{"compound": "alpha-cristobalite SiO₂ (101) surface carrying 4.9 × 10¹⁴ single silanols/cm²", "system": "band of the umbrella of CH3 bonded to Si (3 modes per cell) at the reacting site before the step O-SiMe3* + AlMe2(OiPr) → O-AlMe(OiPr)* + SiMe4 (earlier: SiMe3(NMe2) binds at O-H and loses NMe2 as HNMe2), cell covering 1.6 square nanometres", "method": "rev-vdW-DF2", "remark": "not checked against measurements", "IR intensity per cell with the field normal to the surface [km/mol]": 16}
{"compound": "otherwise H-terminated Si(110)", "system": "band of the bend of SiH bonded to Ge and two Si (2 modes per cell) at the reacting site after the step SiH3CH3(g) → SiH2CH3* + H* (at two bonded surface atoms (bare Ge and bare Ge)), cell covering 1.3 square nanometres", "method": "DFT (PBEsol)", "remark": "not checked against measurements; the product may have lower forms; rough, from few k-points", "sum of the two in-plane components of the infrared intensity per cell [km/mol]": 530}